Simulation summary

When Cu2AsBr5 (P1) is calculated with HSE06, the calculated band-gap energy is 1.78 eV.
We ran r2SCAN on Ga2O5P (P-1) and found that its calculated band-gap energy is 4.31 eV.
When SnMgRb2S4 (I-4) is calculated with HSE06, the calculated band-gap energy is 3.58 eV.
When C8H5FeNO2S (P-1) is calculated with HSE06, the calculated band-gap energy is 4.03 eV.
When CrBiO4 (Fddd) is calculated with HSE06, the calculated band-gap energy is 1.51 eV.
When Sr3Co2O5Cl2 (Imm2) is calculated with r²SCAN+U, the calculated band-gap energy is 1.36 eV.
We ran HSE06 on GaLiK2Sb2 (Ibam) and found that its calculated band-gap energy is 0.94 eV.
When Sb6O5F8 (P1) is calculated with r²SCAN+rVV10, the calculated band-gap energy is 3.55 eV.
We ran r²SCAN+U+rVV10 on MnCs4As2Cl12 (R-3m) and found that its calculated band-gap energy is 2.70 eV.
When Ni3Co7 (Amm2) is calculated with r2SCAN, the calculated band-gap energy is 0.00 eV.
When Np2CdCs2Se6 (C2/m) is calculated with HSE06, the calculated band-gap energy is 2.23 eV.
When RaCs2I4 (C2/m) is calculated with HSE06, the calculated band-gap energy is 4.36 eV.